Computed values

amorphous In-Ga-Zn oxide (In:Ga:Zn = 10:1:1), O atom (bonded to 4 In; 3.49 Å from the defect) at an O vacancy (charge 0; the missing O was bonded to 3 In; nearest metals In at 1.5 Å, In at 1.9 Å, In at 2.6 Å, In at 3.0 Å and In at 3.5 Å)
functional: DFT (r2SCAN)
remark: not checked against measurements; a learned potential made the glass; with the core hole its sign may differ
initial-state O 1s binding-energy shift (relative to its element's mean in the defect-free film): -0.05 eV
initial-state O 1s binding-energy shift (relative to the same atom without the defect): 0.17 eV